Relaxed structures from a DFT study of the ligand transfer F* + Si(CH3)3(NMe2) → NMe2* + SiF(CH3)3, which hands NMe2 to a top Al atom (originally bonded to 2 O and 2 F) on fluorinated α-Al2O3(0001), with 10.2 F per nm²

They can include metastable forms and reference structures, such as a clean host or a free molecule. Learned potentials proposed many of the starting structures, and made any amorphous part.

A slab (Al56C5F28H15NO70Si), relaxed in r2SCAN+rVV10 with the first 42 atoms held:
176
Lattice="12.5758 0 0 -6.2879 10.891 0 0 0 27.5" pbc="T T F"
F 8.126 1.446 6.001
F 3.639 3.002 6.001
F -0.848 4.56 6
F 7.23 6.113 6.001
F 2.74 7.672 6
F -1.755 9.225 6
F 6.331 10.783 6
Al 0.031 0.167 7.603
Al 8.114 1.724 7.604
Al 3.624 3.28 7.603
Al -0.867 4.836 7.604
Al 7.217 6.391 7.604
Al 2.726 7.947 7.604
Al -1.766 9.503 7.603
F 8.436 0.029 8.319
F 3.944 1.584 8.319
F -0.547 3.14 8.318
F 7.538 4.697 8.318
F 3.046 6.253 8.318
F -1.445 7.808 8.318
F 6.639 9.364 8.318
O 11.106 0.622 8.385
O 1.325 1.072 8.357
O 6.614 2.178 8.385
O 9.409 2.628 8.357
O 2.123 3.734 8.385
O 4.918 4.184 8.357
O -2.368 5.29 8.385
O 0.427 5.74 8.357
O 5.716 6.846 8.385
O -4.065 7.295 8.357
O 1.225 8.402 8.385
O 4.02 8.852 8.357
O -3.267 9.957 8.384
O -0.472 10.407 8.357
Al 5.508 1.033 9.221
Al 1.017 2.589 9.221
Al 9.102 4.145 9.221
Al 4.61 5.701 9.221
Al 0.118 7.257 9.221
Al -4.372 8.813 9.221
Al 3.712 10.369 9.221
Al 2.664 0.471 9.544
Al 10.745 2.024 9.545
Al 6.254 3.58 9.545
Al 1.765 5.137 9.54
Al -2.728 6.693 9.542
Al 5.358 8.25 9.541
Al 0.866 9.807 9.542
O 4.289 0.108 10.468
O 6.815 0.523 10.488
O 9.608 0.9 10.474
O -0.202 1.664 10.473
O 2.32 2.083 10.488
O 5.119 2.454 10.467
O 7.881 3.221 10.471
O 10.406 3.635 10.487
O 0.627 4.011 10.466
O 3.388 4.781 10.46
O 5.917 5.196 10.482
O 8.711 5.566 10.469
O -1.102 6.331 10.465
O 1.423 6.748 10.485
O 4.22 7.126 10.465
O 6.985 7.891 10.469
O -3.069 8.308 10.489
O -0.269 8.678 10.464
O 2.495 9.447 10.467
O 5.019 9.862 10.489
O -4.761 10.236 10.47
Al 0.017 0.01 11.298
Al 8.092 1.565 11.307
Al 3.609 3.126 11.299
Al -0.885 4.674 11.288
Al 7.2 6.232 11.291
Al 2.708 7.79 11.289
Al -1.777 9.346 11.294
Al 5.372 1.03 11.833
Al 0.892 2.583 11.823
Al 8.955 4.136 11.827
Al 4.479 5.7 11.81
Al -0.013 7.254 11.814
Al -4.499 8.813 11.82
Al 3.577 10.367 11.821
O 11.154 0.512 12.636
O 3.858 1.699 12.638
O 6.667 2.059 12.629
O 2.171 3.624 12.635
O 4.689 4.06 12.625
O -2.327 5.178 12.629
O 0.201 5.596 12.644
O 2.971 6.363 12.646
O 5.762 6.742 12.622
O 8.29 7.15 12.649
O -1.533 7.917 12.632
O 1.283 8.29 12.613
O -3.22 9.856 12.642
O 8.355 0.133 12.666
O 1.108 0.93 12.667
O 9.184 2.483 12.658
O -0.625 3.248 12.653
O 7.446 4.797 12.665
O 3.802 8.71 12.65
O 6.566 9.478 12.656
O -0.694 10.263 12.651
Al 2.761 0.585 13.6
Al 10.806 2.125 13.571
Al 6.278 3.655 13.613
Al 1.836 5.232 13.566
Al -2.655 6.798 13.564
Al 5.427 8.352 13.569
Al 0.929 9.891 13.584
Al 12.47 0.009 13.892
Al 7.929 1.546 13.91
Al 3.509 3.114 13.901
Al -1.014 4.677 13.878
Al 7.066 6.222 13.876
Al 2.579 7.777 13.877
Al -1.914 9.351 13.89
F 5.063 2.658 14.703
O 10.464 3.534 14.738
O 5.963 5.109 14.745
O 1.475 6.636 14.721
O 6.759 7.74 14.75
O -3.014 8.197 14.731
F -0.307 8.722 14.699
O 5.07 9.756 14.739
O 6.869 0.387 14.78
F 9.528 1.011 14.817
O -0.429 1.521 14.771
O 2.373 1.985 14.75
O 7.666 3.076 14.771
F 0.546 4.131 14.803
O 3.163 4.637 14.762
F 8.632 5.683 14.823
O -1.326 6.187 14.756
F 4.142 7.24 14.812
O 2.279 9.281 14.765
F -4.845 10.337 14.846
O -2.203 10.87 14.783
Al 0.863 2.448 15.489
Al 8.96 3.997 15.485
Al 4.452 5.553 15.494
Al -0.023 7.084 15.51
Al -4.521 8.634 15.498
Al 3.561 10.209 15.494
Al 5.455 0.401 15.862
H 6.048 3.433 16.653
F -0.794 9.889 16.786
H 7.766 1.847 17.085
F 0.846 2.739 17.102
F 8.888 4.17 17.114
F 4.437 5.782 17.117
F 0.014 7.177 17.139
F -4.561 8.786 17.126
F 3.514 10.475 17.111
H 4.385 3.169 17.254
H -3.271 10.818 17.298
C 5.445 2.984 17.435
N 5.7 1.516 17.483
H 7.404 0.265 17.818
C 7.153 1.324 17.815
H 2.502 1.488 17.981
C 3.001 0.542 18.197
H 5.72 3.452 18.379
H 7.372 1.752 18.796
H 2.379 0.004 18.916
Si 4.687 0.808 18.907
H -0.733 9.356 18.98
C -0.8 10.204 19.657
H 4.044 3.004 19.948
H 0.197 10.425 20.045
C 4.624 2.124 20.228
H -1.415 9.916 20.515
H 5.612 2.453 20.56
H 4.136 1.673 21.097

A slab (Al56C5F28H15NO70Si), relaxed in r2SCAN+rVV10 with the first 42 atoms held:
176
Lattice="12.5758 0 0 -6.2879 10.891 0 0 0 27.5" pbc="T T F"
F 8.126 1.446 6.001
F 3.639 3.002 6.001
F -0.848 4.56 6
F 7.23 6.113 6.001
F 2.74 7.672 6
F -1.755 9.225 6
F 6.331 10.783 6
Al 0.031 0.167 7.603
Al 8.114 1.724 7.604
Al 3.624 3.28 7.603
Al -0.867 4.836 7.604
Al 7.217 6.391 7.604
Al 2.726 7.947 7.604
Al -1.766 9.503 7.603
F 8.436 0.029 8.319
F 3.944 1.584 8.319
F -0.547 3.14 8.318
F 7.538 4.697 8.318
F 3.046 6.253 8.318
F -1.445 7.808 8.318
F 6.639 9.364 8.318
O 11.106 0.622 8.385
O 1.325 1.072 8.357
O 6.614 2.178 8.385
O 9.409 2.628 8.357
O 2.123 3.734 8.385
O 4.918 4.184 8.357
O -2.368 5.29 8.385
O 0.427 5.74 8.357
O 5.716 6.846 8.385
O -4.065 7.295 8.357
O 1.225 8.402 8.385
O 4.02 8.852 8.357
O -3.267 9.957 8.384
O -0.472 10.407 8.357
Al 5.508 1.033 9.221
Al 1.017 2.589 9.221
Al 9.102 4.145 9.221
Al 4.61 5.701 9.221
Al 0.118 7.257 9.221
Al -4.372 8.813 9.221
Al 3.712 10.369 9.221
Al 2.665 0.471 9.542
Al 10.743 2.024 9.546
Al 6.255 3.58 9.545
Al 1.765 5.137 9.54
Al -2.728 6.692 9.542
Al 5.358 8.25 9.54
Al 0.866 9.808 9.542
O 4.29 0.109 10.466
O 6.814 0.524 10.492
O 9.606 0.9 10.476
O -0.202 1.665 10.47
O 2.321 2.083 10.487
O 5.12 2.455 10.467
O 7.882 3.221 10.473
O 10.405 3.634 10.488
O 0.627 4.011 10.467
O 3.388 4.782 10.46
O 5.917 5.197 10.483
O 8.712 5.566 10.469
O -1.101 6.331 10.465
O 1.423 6.749 10.486
O 4.221 7.127 10.465
O 6.985 7.89 10.467
O -3.069 8.307 10.486
O -0.269 8.678 10.463
O 2.493 9.448 10.468
O 5.018 9.862 10.487
O -4.76 10.236 10.466
Al 0.017 0.01 11.29
Al 8.091 1.567 11.317
Al 3.611 3.126 11.296
Al -0.885 4.674 11.289
Al 7.201 6.231 11.294
Al 2.709 7.792 11.291
Al -1.778 9.346 11.288
Al 5.378 1.031 11.834
Al 0.892 2.584 11.821
Al 8.954 4.135 11.828
Al 4.48 5.701 11.811
Al -0.011 7.254 11.816
Al -4.499 8.811 11.815
Al 3.572 10.37 11.824
O 11.152 0.516 12.631
O 3.862 1.695 12.64
O 6.671 2.063 12.632
O 2.172 3.624 12.633
O 4.69 4.061 12.624
O -2.325 5.175 12.628
O 0.204 5.594 12.646
O 2.972 6.367 12.645
O 5.764 6.744 12.626
O 8.289 7.15 12.646
O -1.535 7.913 12.628
O 1.28 8.295 12.618
O 3.8 8.712 12.649
O 6.568 9.477 12.645
O -3.22 9.852 12.632
O 8.351 0.136 12.678
O 1.108 0.93 12.658
O 9.184 2.484 12.666
O -0.623 3.248 12.655
O 7.446 4.798 12.667
O -0.696 10.262 12.653
Al 2.76 0.576 13.594
Al 10.804 2.125 13.572
Al 6.283 3.659 13.624
Al 1.841 5.236 13.562
Al -2.657 6.789 13.564
Al 5.431 8.353 13.563
Al 0.922 9.9 13.599
Al 12.469 0.011 13.878
Al 7.924 1.55 13.93
Al 3.516 3.114 13.892
Al -1.012 4.673 13.88
Al 7.069 6.227 13.881
Al 2.576 7.784 13.878
Al -1.915 9.335 13.876
O 2.378 1.982 14.739
F 5.075 2.664 14.7
O 10.466 3.531 14.742
O 1.477 6.637 14.723
O -3.014 8.188 14.727
F -0.316 8.717 14.702
O 5.08 9.754 14.719
O 6.838 0.41 14.787
F 9.522 0.998 14.846
O -0.431 1.518 14.765
O 7.668 3.082 14.787
F 0.544 4.125 14.821
O 3.164 4.639 14.755
O 5.965 5.115 14.751
F 8.639 5.686 14.808
O -1.324 6.184 14.754
F 4.142 7.245 14.81
O 6.769 7.748 14.758
O 2.275 9.289 14.771
F -4.842 10.35 14.818
O -2.221 10.832 14.79
Al 0.864 2.44 15.48
Al 8.964 4.003 15.493
Al 4.45 5.559 15.492
Al -0.023 7.08 15.512
Al -4.511 8.656 15.493
Al 3.582 10.191 15.496
Al 5.41 0.392 15.871
H 3.784 3.048 16.678
F -0.584 9.92 16.808
H 2.784 0.948 17.1
F 0.911 2.644 17.106
F 8.921 4.269 17.11
F 4.422 5.795 17.114
F -0.004 7.148 17.142
F -4.499 8.928 17.108
F 3.659 10.342 17.123
H 5.475 3.395 17.152
H 7.885 0.53 17.337
C 4.563 2.859 17.413
N 4.829 1.397 17.487
H 7.8 2.296 17.609
C 3.533 0.729 17.859
H -2.617 10.545 17.937
C 7.703 1.313 18.073
H 4.197 3.234 18.367
H 3.172 1.126 18.81
H 8.505 1.23 18.81
Si 6.056 1.108 18.884
H -0.372 9.514 19.035
C -0.492 10.36 19.708
H 6.053 3.443 19.807
C 5.781 2.445 20.154
H -1.468 10.295 20.192
H 4.758 2.478 20.533
H 0.261 10.28 20.498
H 6.426 2.207 21.005

A slab (Al56C5F28H15NO70Si), relaxed in r2SCAN+rVV10 with the first 42 atoms held:
176
Lattice="12.5758 0 0 -6.2879 10.891 0 0 0 27.5" pbc="T T F"
F 8.126 1.446 6.001
F 3.639 3.002 6.001
F -0.848 4.56 6
F 7.23 6.113 6.001
F 2.74 7.672 6
F -1.755 9.225 6
F 6.331 10.783 6
Al 0.031 0.167 7.603
Al 8.114 1.724 7.604
Al 3.624 3.28 7.603
Al -0.867 4.836 7.604
Al 7.217 6.391 7.604
Al 2.726 7.947 7.604
Al -1.766 9.503 7.603
F 8.436 0.029 8.319
F 3.944 1.584 8.319
F -0.547 3.14 8.318
F 7.538 4.697 8.318
F 3.046 6.253 8.318
F -1.445 7.808 8.318
F 6.639 9.364 8.318
O 11.106 0.622 8.385
O 1.325 1.072 8.357
O 6.614 2.178 8.385
O 9.409 2.628 8.357
O 2.123 3.734 8.385
O 4.918 4.184 8.357
O -2.368 5.29 8.385
O 0.427 5.74 8.357
O 5.716 6.846 8.385
O -4.065 7.295 8.357
O 1.225 8.402 8.385
O 4.02 8.852 8.357
O -3.267 9.957 8.384
O -0.472 10.407 8.357
Al 5.508 1.033 9.221
Al 1.017 2.589 9.221
Al 9.102 4.145 9.221
Al 4.61 5.701 9.221
Al 0.118 7.257 9.221
Al -4.372 8.813 9.221
Al 3.712 10.369 9.221
Al 2.665 0.471 9.544
Al 10.743 2.023 9.546
Al 6.255 3.581 9.543
Al 1.765 5.137 9.539
Al -2.727 6.693 9.542
Al 5.359 8.25 9.54
Al 0.864 9.807 9.545
O 4.292 0.104 10.472
O 6.814 0.52 10.493
O 9.604 0.897 10.477
O -0.202 1.663 10.469
O 2.322 2.083 10.485
O 5.12 2.452 10.463
O 7.883 3.222 10.468
O 10.407 3.633 10.486
O 0.628 4.011 10.465
O 3.385 4.786 10.453
O 5.919 5.199 10.475
O 8.714 5.567 10.466
O -1.1 6.333 10.468
O 1.421 6.753 10.491
O 4.22 7.129 10.465
O 6.987 7.891 10.465
O -3.066 8.306 10.492
O -0.27 8.679 10.472
O 2.489 9.446 10.475
O 5.016 9.86 10.487
O -4.758 10.234 10.467
Al 0.016 0.008 11.29
Al 8.089 1.57 11.316
Al 3.612 3.13 11.294
Al -0.883 4.673 11.286
Al 7.201 6.231 11.287
Al 2.709 7.792 11.294
Al -1.778 9.345 11.3
Al 5.376 1.03 11.833
Al 0.896 2.578 11.821
Al 8.96 4.133 11.823
Al 4.476 5.706 11.806
Al -0.009 7.253 11.822
Al -4.5 8.811 11.817
Al 3.568 10.371 11.826
O 11.149 0.511 12.632
O 3.859 1.685 12.634
O 6.681 2.06 12.617
O -0.621 3.243 12.648
O 2.174 3.623 12.626
O 4.687 4.069 12.597
O -2.321 5.173 12.621
O 2.966 6.371 12.643
O 5.763 6.745 12.616
O 8.291 7.151 12.645
O 1.265 8.299 12.647
O 6.565 9.473 12.646
O -3.216 9.845 12.643
O 8.348 0.135 12.691
O 1.106 0.921 12.652
O 9.187 2.481 12.657
O 7.451 4.803 12.652
O 0.207 5.592 12.65
O -1.521 7.913 12.658
O 3.794 8.713 12.654
O -0.694 10.261 12.674
Al 2.76 0.571 13.599
Al 10.807 2.121 13.57
Al 6.29 3.674 13.591
Al 1.846 5.226 13.562
Al -2.664 6.781 13.566
Al 5.426 8.348 13.563
Al 0.919 9.914 13.614
Al 12.472 0.01 13.878
Al 7.919 1.557 13.931
Al 3.512 3.109 13.894
Al -1.009 4.656 13.872
Al 7.066 6.226 13.874
Al 2.579 7.784 13.886
Al -1.915 9.332 13.898
F 5.115 2.679 14.584
O 2.372 1.974 14.719
O 10.465 3.524 14.731
O 5.967 5.114 14.734
O 1.481 6.632 14.731
O 6.758 7.743 14.749
O -3.021 8.18 14.74
O 5.08 9.752 14.723
O 6.819 0.423 14.824
F 9.52 1.007 14.837
O -0.425 1.516 14.763
O 7.675 3.09 14.775
F 0.548 4.118 14.817
O 3.169 4.633 14.751
F 8.638 5.684 14.8
O -1.336 6.163 14.75
F 4.138 7.234 14.81
F -0.352 8.743 14.845
O 2.277 9.294 14.782
F -4.843 10.34 14.824
O -2.213 10.814 14.816
Al 0.879 2.424 15.5
Al 8.97 3.999 15.496
Al 4.461 5.527 15.508
Al -0.03 7.028 15.494
Al -4.53 8.645 15.491
Al 3.589 10.212 15.491
Al 5.332 0.672 15.841
F 4.597 1.92 16.701
H 0.906 9.387 16.749
F 0.868 2.638 17.121
F 8.999 4.268 17.109
F 4.442 5.793 17.122
F -0.062 7.124 17.128
F -4.559 8.861 17.114
H -1.734 8.907 17.061
F 3.634 10.441 17.113
N -0.603 10.649 17.574
H 7.497 2.101 17.679
C 0.698 9.932 17.663
H -2.681 10.243 17.738
C -1.738 9.706 17.8
H 1.503 10.648 17.81
H 6.227 3.251 18.084
C 6.795 2.402 18.463
H 0.693 9.224 18.49
H 3.341 1.844 18.683
H -1.658 9.236 18.783
Si 5.685 1.001 18.979
H 7.409 2.743 19.299
C 3.961 1.462 19.491
H 3.45 0.626 19.972
H 4.049 2.252 20.243
H 1.235 10.815 20.318
C 6.454 0.108 20.432
H -0.322 10.052 20.669
H 6.328 0.754 21.306

A slab (Al56C2F27H6NO70), relaxed in r2SCAN+rVV10 with the first 42 atoms held:
162
Lattice="12.5758 0 0 -6.2879 10.891 0 0 0 27.5" pbc="T T F"
F 8.126 1.446 6.001
F 3.639 3.002 6.001
F -0.848 4.56 6
F 7.23 6.113 6.001
F 2.74 7.672 6
F -1.755 9.225 6
F 6.331 10.783 6
Al 0.031 0.167 7.603
Al 8.114 1.724 7.604
Al 3.624 3.28 7.603
Al -0.867 4.836 7.604
Al 7.217 6.391 7.604
Al 2.726 7.947 7.604
Al -1.766 9.503 7.603
F 8.436 0.029 8.319
F 3.944 1.584 8.319
F -0.547 3.14 8.318
F 7.538 4.697 8.318
F 3.046 6.253 8.318
F -1.445 7.808 8.318
F 6.639 9.364 8.318
O 11.106 0.622 8.385
O 1.325 1.072 8.357
O 6.614 2.178 8.385
O 9.409 2.628 8.357
O 2.123 3.734 8.385
O 4.918 4.184 8.357
O -2.368 5.29 8.385
O 0.427 5.74 8.357
O 5.716 6.846 8.385
O -4.065 7.295 8.357
O 1.225 8.402 8.385
O 4.02 8.852 8.357
O -3.267 9.957 8.384
O -0.472 10.407 8.357
Al 5.508 1.033 9.221
Al 1.017 2.589 9.221
Al 9.102 4.145 9.221
Al 4.61 5.701 9.221
Al 0.118 7.257 9.221
Al -4.372 8.813 9.221
Al 3.712 10.369 9.221
Al 2.663 0.47 9.542
Al 10.747 2.026 9.542
Al 6.256 3.581 9.543
Al 1.764 5.137 9.542
Al -2.727 6.693 9.543
Al 5.357 8.249 9.543
Al 0.866 9.805 9.542
O 4.289 0.109 10.466
O 6.814 0.525 10.486
O 9.61 0.9 10.467
O -0.203 1.666 10.468
O 2.32 2.083 10.486
O 5.119 2.456 10.464
O 7.883 3.223 10.467
O 10.407 3.638 10.488
O 0.627 4.012 10.467
O 3.39 4.779 10.466
O 5.915 5.195 10.487
O 8.712 5.568 10.469
O -1.101 6.333 10.469
O 1.423 6.749 10.489
O 4.221 7.124 10.468
O 6.984 7.889 10.469
O -3.068 8.304 10.488
O -0.271 8.678 10.467
O 2.493 9.445 10.468
O 5.017 9.861 10.489
O -4.763 10.235 10.466
Al 0.015 0.011 11.295
Al 8.098 1.566 11.295
Al 3.608 3.122 11.294
Al -0.884 4.677 11.295
Al 7.2 6.232 11.297
Al 2.709 7.79 11.296
Al -1.782 9.346 11.295
Al 5.376 1.031 11.821
Al 0.886 2.587 11.82
Al 8.965 4.142 11.822
Al 4.478 5.699 11.82
Al -0.014 7.254 11.821
Al -4.506 8.809 11.82
Al 3.58 10.366 11.82
O 11.153 0.515 12.63
O 1.102 0.929 12.649
O 3.862 1.697 12.639
O 6.666 2.071 12.62
O 9.188 2.486 12.65
O 2.17 3.627 12.629
O 4.694 4.046 12.643
O -2.323 5.182 12.631
O 5.762 6.74 12.632
O 1.272 8.295 12.63
O -3.22 9.849 12.625
O -0.694 10.264 12.647
O 8.359 0.139 12.65
O -0.626 3.252 12.654
O 7.454 4.805 12.656
O 0.203 5.597 12.651
O 2.967 6.364 12.653
O 8.288 7.152 12.652
O -1.524 7.919 12.652
O 3.798 8.709 12.652
O 6.56 9.474 12.654
Al 2.735 0.573 13.574
Al 10.811 2.127 13.579
Al 6.31 3.673 13.589
Al 1.832 5.236 13.578
Al -2.661 6.796 13.578
Al 5.423 8.35 13.582
Al 0.931 9.909 13.581
Al 12.46 0.008 13.889
Al 7.962 1.563 13.887
Al 3.485 3.114 13.889
Al -1.016 4.675 13.89
Al 7.067 6.227 13.891
Al 2.577 7.785 13.89
Al -1.914 9.347 13.89
O 6.862 0.424 14.729
O 2.37 1.978 14.729
O 10.453 3.534 14.738
O 5.96 5.09 14.738
O 1.469 6.643 14.734
O -3.021 8.201 14.733
O 5.062 9.759 14.737
F 9.535 1.016 14.802
O -0.424 1.523 14.764
F 5.055 2.575 14.76
O 7.662 3.077 14.761
F 0.547 4.124 14.814
O 3.167 4.63 14.76
F 8.633 5.68 14.814
O -1.323 6.19 14.763
F 4.142 7.233 14.814
O 6.763 7.745 14.766
F -0.348 8.792 14.805
O 2.271 9.298 14.764
F -4.844 10.349 14.808
O -2.226 10.863 14.752
Al 0.873 2.429 15.51
Al 8.949 3.985 15.513
Al 4.458 5.534 15.516
Al -0.031 7.101 15.514
Al -4.519 8.658 15.511
Al 3.558 10.214 15.511
Al 5.366 0.83 15.575
F 0.888 2.665 17.123
F 8.913 4.221 17.125
F 4.439 5.769 17.129
F -0.045 7.353 17.123
F -4.52 8.94 17.117
F 3.523 10.498 17.116
N 5.346 1.004 17.31
H 3.28 0.618 17.501
H 7.419 1.36 17.481
C 4.137 0.906 18.115
C 6.52 1.335 18.102
H 3.895 1.859 18.601
H 6.421 2.315 18.585
H 4.248 0.147 18.898
H 6.689 0.587 18.886

A slab (Al56C5F28H15NO70Si), relaxed in r2SCAN+rVV10 with the first 42 atoms held:
176
Lattice="12.5758 0 0 -6.2879 10.891 0 0 0 27.5" pbc="T T F"
F 8.126 1.446 6.001
F 3.639 3.002 6.001
F -0.848 4.56 6
F 7.23 6.113 6.001
F 2.74 7.672 6
F -1.755 9.225 6
F 6.331 10.783 6
Al 0.031 0.167 7.603
Al 8.114 1.724 7.604
Al 3.624 3.28 7.603
Al -0.867 4.836 7.604
Al 7.217 6.391 7.604
Al 2.726 7.947 7.604
Al -1.766 9.503 7.603
F 8.436 0.029 8.319
F 3.944 1.584 8.319
F -0.547 3.14 8.318
F 7.538 4.697 8.318
F 3.046 6.253 8.318
F -1.445 7.808 8.318
F 6.639 9.364 8.318
O 11.106 0.622 8.385
O 1.325 1.072 8.357
O 6.614 2.178 8.385
O 9.409 2.628 8.357
O 2.123 3.734 8.385
O 4.918 4.184 8.357
O -2.368 5.29 8.385
O 0.427 5.74 8.357
O 5.716 6.846 8.385
O -4.065 7.295 8.357
O 1.225 8.402 8.385
O 4.02 8.852 8.357
O -3.267 9.957 8.384
O -0.472 10.407 8.357
Al 5.508 1.033 9.221
Al 1.017 2.589 9.221
Al 9.102 4.145 9.221
Al 4.61 5.701 9.221
Al 0.118 7.257 9.221
Al -4.372 8.813 9.221
Al 3.712 10.369 9.221
Al 2.664 0.471 9.544
Al 10.745 2.024 9.545
Al 6.254 3.58 9.545
Al 1.765 5.137 9.54
Al -2.728 6.693 9.542
Al 5.359 8.25 9.541
Al 0.866 9.807 9.542
O 4.289 0.108 10.468
O 6.815 0.523 10.488
O 9.609 0.9 10.473
O -0.202 1.664 10.472
O 2.32 2.083 10.488
O 5.119 2.455 10.467
O 7.881 3.221 10.471
O 10.405 3.635 10.487
O 0.627 4.011 10.466
O 3.388 4.781 10.461
O 5.917 5.196 10.482
O 8.711 5.567 10.469
O -1.102 6.332 10.465
O 1.423 6.748 10.485
O 4.221 7.126 10.464
O 6.985 7.892 10.468
O -3.069 8.308 10.488
O -0.269 8.678 10.464
O 2.495 9.447 10.466
O 5.019 9.862 10.489
O -4.76 10.237 10.47
Al 0.017 0.01 11.297
Al 8.093 1.565 11.307
Al 3.609 3.126 11.3
Al -0.885 4.674 11.287
Al 7.2 6.232 11.292
Al 2.708 7.791 11.289
Al -1.777 9.346 11.294
Al 5.373 1.031 11.833
Al 0.892 2.583 11.823
Al 8.955 4.137 11.827
Al 4.479 5.7 11.811
Al -0.013 7.254 11.814
Al -4.499 8.813 11.82
Al 3.577 10.368 11.821
O 11.155 0.513 12.634
O 3.858 1.7 12.638
O 6.667 2.059 12.63
O 2.171 3.624 12.636
O 4.689 4.06 12.626
O -2.327 5.178 12.628
O 0.202 5.596 12.644
O 2.972 6.363 12.646
O 5.763 6.742 12.622
O 8.29 7.15 12.648
O -1.532 7.918 12.631
O 1.284 8.291 12.612
O 3.803 8.71 12.649
O -3.219 9.857 12.641
O 8.355 0.133 12.665
O 1.108 0.93 12.667
O 9.185 2.483 12.658
O -0.625 3.249 12.652
O 7.447 4.797 12.664
O 6.567 9.478 12.655
O -0.694 10.263 12.651
Al 2.76 0.585 13.6
Al 10.806 2.124 13.572
Al 6.279 3.655 13.614
Al 1.836 5.232 13.567
Al -2.655 6.798 13.563
Al 5.428 8.352 13.568
Al 0.93 9.891 13.583
Al 12.47 0.009 13.891
Al 7.93 1.546 13.911
Al 3.509 3.114 13.903
Al -1.014 4.677 13.876
Al 7.067 6.222 13.876
Al 2.58 7.777 13.876
Al -1.913 9.352 13.89
F 5.064 2.658 14.704
O 10.465 3.534 14.738
O 5.964 5.109 14.745
O 1.475 6.637 14.721
O 6.761 7.741 14.75
O -3.013 8.197 14.731
F -0.307 8.721 14.698
O 5.072 9.756 14.739
O 6.87 0.387 14.779
F 9.53 1.01 14.819
O -0.429 1.52 14.77
O 2.372 1.986 14.751
O 7.668 3.076 14.772
F 0.547 4.133 14.8
O 3.164 4.638 14.764
F 8.633 5.684 14.822
O -1.326 6.187 14.755
F 4.143 7.241 14.812
O 2.279 9.281 14.764
F -4.843 10.338 14.844
O -2.203 10.872 14.782
Al 0.861 2.448 15.489
Al 8.961 3.999 15.485
Al 4.454 5.555 15.495
Al -0.024 7.084 15.509
Al -4.52 8.635 15.498
Al 3.563 10.206 15.494
Al 5.455 0.405 15.86
H 6.057 3.437 16.66
F -0.797 9.892 16.782
H 7.767 1.847 17.09
F 0.832 2.746 17.101
F 8.889 4.179 17.113
F 4.442 5.791 17.117
F 0.008 7.172 17.138
F -4.559 8.79 17.126
F 3.517 10.464 17.112
H -3.28 10.887 17.249
H 4.389 3.175 17.251
C 5.448 2.986 17.438
N 5.7 1.517 17.482
H 7.401 0.263 17.819
C 7.151 1.322 17.818
H 2.489 1.522 18.004
C 2.99 0.568 18.177
H 5.718 3.449 18.385
H 7.369 1.749 18.8
Si 4.676 0.809 18.899
H -3.92 10.887 18.869
H -0.809 9.334 18.975
C -0.834 10.19 19.644
H 4.077 3.017 19.947
H 0.179 10.385 20.002
C 4.619 2.115 20.231
H -1.434 9.93 20.521
H 5.607 2.404 20.596
H 4.089 1.67 21.078
